Compound	Space group	Theory	Remark	Direct-transition absorption onset at α = 1 × 10⁴ cm⁻¹ [eV]	Theoretical blueshift of the absorption onset from the bandgap [eV]	Direct-transition absorption onset at α = 10 × 10⁴ cm⁻¹ [eV]	Linear absorption coefficient (direct transitions, 589 nm) [per μm]	Theoretical maximum power conversion efficiency of a 0.5 μm thick solar cell from direct absorption [%]
In₂HfF₁₁	Ibam, #72	r2SCAN shifted to the HSE06 gap	-	3.10	0.11	3.34	0.00	3.2
ErPtF₇	P2₁/c, #14	r2SCAN shifted to the HSE06 gap	4f levels left out	4.79	0.19	5.11	0.00	0.0
Rb₂KMnO₄	Imm2, #44	r2SCAN+U shifted to the HSE06 gap	-	3.70	0.09	3.98	0.00	0.5
C₁₁H₈N₂	Cc, #9	r2SCAN+rVV10 shifted to the HSE06 gap	-	3.66	0.22	3.70	0.00	0.6
CsKHfSe₃	C2/c, #15	r2SCAN+rVV10 shifted to the HSE06 gap	-	2.80	0.18	3.24	0.00	6.6
Cs₄La₃CeS₈	R3̄m, #166	r2SCAN+rVV10 shifted to the HSE06 gap	-	5.10	2.18	5.22	0.00	1.5
ZrF4	P21/c	r2SCAN shifted to the HSE06 gap	-	8.13	0.28	8.55	0.00	0.0
Ca₂LaPaO₆	R3, #146	r2SCAN shifted to the HSE06 gap	-	5.49	0.08	6.08	0.00	0.0
C₁₀H₁₁NO₈Zn	P2₁, #4	r2SCAN+rVV10 shifted to the HSE06 gap	-	3.69	0.00	3.70	0.00	0.6
Ba₅Ta₂O₁₀	Cmc2₁, #36	r2SCAN shifted to the HSE06 gap	-	4.61	0.21	5.16	0.00	0.0
Rb(NH₃)₂F	C2/c, #15	r2SCAN shifted to the HSE06 gap	-	6.38	0.26	7.74	0.00	0.0
Cs2NaV3F12	R-3	r2SCAN+U shifted to the HSE06 gap	-	3.31	0.00	3.32	0.00	1.1
Na2BaTa2O7	I4/mmm	r2SCAN shifted to the HSE06 gap	-	4.81	1.25	5.00	0.00	0.0
Tl₄MoF₇	C2/m, #12	r2SCAN+U shifted to the HSE06 gap	-	3.33	0.42	4.16	0.00	2.8
Rb₂SrAs₂O₆	C2/m, #12	r2SCAN shifted to the HSE06 gap	-	5.16	0.01	5.50	0.00	0.0
bismuth scandate (BiScO₃)	R3̄, #148	r2SCAN shifted to the HSE06 gap	-	3.45	0.02	4.32	0.00	1.4
C₆H₁₅Cl₃N₃Sc	P2₁/m, #11	r2SCAN+rVV10 shifted to the HSE06 gap	-	6.09	0.07	6.34	0.00	0.0
BaMg2(AsO4)2	R-3	r2SCAN shifted to the HSE06 gap	-	6.36	0.61	6.71	0.00	0.0
C₆H₁₄Cl₂N₂O₂Zn	P1̄, #2	r2SCAN+rVV10 shifted to the HSE06 gap	-	5.90	0.05	5.98	0.00	0.0
SrPb₂HgF₈	Pmmm, #47	r2SCAN shifted to the HSE06 gap	-	4.40	0.44	4.70	0.00	0.0
CH₈AsN₃O₄	P2₁/c, #14	r2SCAN+rVV10 shifted to the HSE06 gap	-	6.39	0.65	7.21	0.00	0.0
CaAs2O6	P-31m	r2SCAN shifted to the HSE06 gap	-	6.03	0.31	6.53	0.00	0.0
perovskite lanthanum lutetium oxide	-	r2SCAN shifted to the HSE06 gap	-	6.44	0.08	6.68	0.00	0.0
Ca₄ZrTi₃Si₄O₂₀	P1̄, #2	r2SCAN shifted to the HSE06 gap	-	5.02	0.18	5.20	0.00	0.0
Li₃ScRh₂O₆	C2/m, #12	r2SCAN shifted to the HSE06 gap	-	3.68	0.25	3.93	0.00	0.6
Li₂B₁₂H₁₂	P2₁/c, #14	r2SCAN shifted to the HSE06 gap	-	7.50	0.62	7.80	0.00	0.0
RbTlPtF₆	P312, #149	r2SCAN shifted to the HSE06 gap	-	4.15	0.02	5.81	0.00	0.0
As₂Te₃O₁₁	P1̄, #2	r2SCAN+rVV10 shifted to the HSE06 gap	-	4.67	0.03	4.99	0.00	0.0
CsRb₂Cd₂Cl₇	I4/mmm, #139	r2SCAN+rVV10 shifted to the HSE06 gap	-	4.46	0.56	5.98	0.00	0.0
SrCrF₆	R3̄, #148	r2SCAN+U shifted to the HSE06 gap	-	3.35	0.13	5.29	0.00	0.9
Am(OH)₃	P6₃/m, #176	r2SCAN shifted to the HSE06 gap	-	3.33	0.00	3.36	0.00	1.7
C₆H₅Cl₂NO	P2₁/c, #14	r2SCAN+rVV10 shifted to the HSE06 gap	-	3.14	0.07	3.74	0.00	2.9